Simulation summary

With r2SCAN, we obtain for the neutral point defect V_O in Ti₂MnYO₆ [No. 137] (O-rich) a defect formation enthalpy ΔH_f of 6.0 eV.
Calculations on a neutral Te vacancy in Ba11Bi4Te5 [Cc] (Te-rich) with r²SCAN+rVV10 yield a defect formation enthalpy ΔH_f of 4.5 eV.
Calculations on the neutral point defect V_Ni in Ni₃₇PbO₃₈ [No. 148] (Ni-rich) with r²SCAN+U yield a defect formation enthalpy ΔH_f of 0.7 eV.
With r²SCAN+rVV10, we obtain for the neutral point defect V_Cu in Sn₂In₃Cu₃Pt₂Hf₅ [No. 5] (Cu-rich) a defect formation enthalpy ΔH_f of 2.1 eV.
Calculations on the neutral point defect V_N in Ti₄CrN₅ [No. 139] (N-rich) with r2SCAN yield a defect formation enthalpy ΔH_f of 2.4 eV.
With r2SCAN, we obtain for the neutral point defect V_O in WCa₃O₆ [No. 146] (O-rich) a defect formation enthalpy ΔH_f of 6.2 eV.
Calculations on the neutral point defect V_Cd in SnCd₂SiAs₄ [No. 82] (Cd-rich) with r²SCAN+rVV10 yield a defect formation enthalpy ΔH_f of 2.3 eV.
With r2SCAN, we obtain for the neutral point defect V_Ni in half-Heusler SnNiZr (Ni-rich) a defect formation enthalpy ΔH_f of 2.1 eV.
Calculations on the neutral point defect V_N in MoTi₃N₄ [No. 217] (N-rich) with r2SCAN yield a defect formation enthalpy ΔH_f of 1.5 eV.
With r2SCAN, we obtain for the neutral point defect V_Ga in Mo₂Ga₃Y₃O₁₂ [No. 230] (Ga-rich) a defect formation enthalpy ΔH_f of 1.8 eV.
Calculations on the neutral point defect V_S in Sr₄NaSiS₄ [No. 50] (S-rich) with r2SCAN yield a defect formation enthalpy ΔH_f of 5.0 eV.
Calculations on the neutral point defect V_Al in Al₅LiTe₄ [No. 82] (Al-rich) with r²SCAN+rVV10 yield a defect formation enthalpy ΔH_f of 1.3 eV.
Calculations on the neutral point defect V_Fe in tau4-Al₃FeSi₂ [No. 60] (Fe-rich) with r2SCAN yield a defect formation enthalpy ΔH_f of 2.8 eV.
Calculations on a neutral N vacancy in CrZr15O6N18 [R3] (N-rich) with r2SCAN yield a defect formation enthalpy ΔH_f of -0.5 eV.
With r2SCAN, we obtain for the neutral point defect V_Sr in Sr₃Ge₂Sb₄ [No. 14] (Sr-rich) a defect formation enthalpy ΔH_f of 4.0 eV.
With r2SCAN, we obtain for a neutral N vacancy in MgMnW3N5 [R3m] (N-rich) a defect formation enthalpy ΔH_f of 0.4 eV.